DFT results

formula & system & functional & remark & result \\
\hline
Si(001)-(2×1)-Cl surface with the in-plane lattice strained +3.0% from its unstrained value & reaction H2(g) + Cl* → H* + HCl(g) (exchange with a surface group; the two bonds swap partners) at a surface Si atom, cell cross-section 2.51 nm² parallel to the surface & ωB97M-V//r2SCAN+rVV10 with a CCSD(T) cluster correction & not checked against measurements & E$_{ads}$ before reaction (negative = bound) -0.04 eV; reaction energy from separated reactants to separated products 0.71 eV; pre-desorption reaction energy, from separated reactants to adsorbed products 0.57 eV; energy of desorption of the gaseous product 0.14 eV \\
clean Si(001)-2×1 & reaction SiH2Cl2(g) → SiHCl2* + H* (dissociative adsorption; SiHCl2 goes to the Ge atom and H to the Si atom) at neighbouring atoms of two dimers in one row (bare Si and bare Ge), 2.36 nm² cell & rev-vdW-DF2//r2SCAN+rVV10 & not checked against measurements & E$_{ads}$ before reaction (negative = bound) -0.44 eV \\
amorphous SiO$_{2}$ with a free OH density of 1.4 nm⁻² & etch step (*O)3Si(OH) + HF(g) → (*O)2SiF(OH) + *OH (HF breaking the Si-O back bond), initial d(Si-O) = 1.62, 1.63, 1.65, 1.66 Å at the reacting Si, 1.66 Å bond broken, cell area 1.45 nm² & HSE06-D3(BJ)//r2SCAN+rVV10 with a CCSD(T) cluster correction & not checked against measurements; one patch of a glass that a learned potential made; one site of one small amorphous model; the surface is metastable, as it has a lower form & adsorption energy E$_{ads}$ before reaction (negative = exothermic) -0.34 eV; energy change on forming the product from the separated reactants -1.93 eV \\